Computed values

crystal & system & method & remark & result \\
\hline
bare TiN(100) surface & (ethylcyclopentadienyl)(pyrrolyl)ruthenium adsorbed on a full inhibitor layer of aniline (bound by aniline → C6H6N* + ½ H2; 4.5 per nm²), 10 Pa gas pressure, 1.78 nm² cell & transition-state theory on r2SCAN+rVV10 & not checked against measurements; its electronic state is in doubt; with estimated vibrations & log10 θ$_{eq}$ of the intact molecule at 250 °C, neglecting reactions -8.9 \\
SiO$_{2}$ (amorphous, dried, strained exposed Si, 1.4 free OH/nm²) & reaction Ru(EtCp)2 → RuC14H17* + H* (Ru(EtCp)2 = bis(ethylcyclopentadienyl)ruthenium) at a full inhibitor layer of aniline (bound by aniline → C6H6N* + H*; 1.4 per nm²), less one molecule per cell,, 10 Pa gas pressure, 1.45 nm² cell & transition-state theory on optB88-vdW//r2SCAN+rVV10 & not checked against measurements; an unconfirmed saddle; crowded by its periodic images; one patch of a glass that a learned potential made; the slab has a lower form; with estimated vibrations & Arrhenius activation energy E$_{a}$ with the adsorbed state as initial state, T = 250 °C 0.77 eV; common logarithm of the forward reaction rate coefficient (per second, from the adsorbed state) at 250 °C 3.7 \\
amorphous WO3 with 4.1 OH per nm² (a model of tungsten's native oxide) & H2O adsorbed on a full inhibitor layer of trimethoxy(propyl)silane (bound by Si(nPr)(OMe)3 + H* → SiC5H13O2* + CH4O; 2.0 per nm²), 1.46 nm² cell & HSE06-D3(BJ)//r2SCAN+rVV10 & r2SCAN+rVV10 missed its lab check on layers' densities and losses; one patch of a glass that a learned potential made & adsorption energy for molecular (undissociated) adsorption, negative if favourable -0.30 eV \\
H-terminated Si$_{0.5}$Ge$_{0.5}$(100)-(2×1) (one H per dimer atom) & reaction Ge-H* + MoCl5 → Ge-Cl* + MoHCl4, simulation cell cross-section 1.22 nm² & HSE06-D3(BJ)//r2SCAN+rVV10 & not checked against measurements; one random arrangement of the alloy & final-state energy with products adsorbed, relative to reactants at infinite separation -1.06 eV; ΔE$_{r}$ for non-interacting reactants going to non-interacting products -0.22 eV; E$_{des}$ of the gaseous product 0.85 eV \\